We ran r²SCAN on Bi2Cu5B4O14 (#2) and found that its elastic constant (C44) is 66.0 GPa, its elastic constant (C55) is 24.5 GPa, its elastic constant (C66) is 29.1 GPa, its elastic constant (C14) is 1.1 GPa, its elastic constant (C15) is -5.8 GPa and its elastic constant (C16) is -6.8 GPa.